Calculated properties

NaLuO2 (space group I41/amd), (001) surface, 5.0 Å film by GGA-PBE (remark: doubtful) => mean distance to the nearest neighbour 2.171 Å, shortest distance between two atoms 2.080 Å